Computed values

With PET-MAD-S 1.6 (machine-learned potential), we obtain for neutral V_Pt in RuPt (space group P-6m2, No. 187) (36-atom supercell, Pt-rich conditions) a formation enthalpy of 1.0 eV.